Simulation summary

Within GGA-PBEsol, the (130) surface of Ta4N5 (space group I4/m) is found to have a γ_surf of 1.65 J/m².

Within r²SCAN+rVV10, the Al2BiNdO6 (11-20) surface (space group R3) is found to have a γ_surf of 1.79 J/m².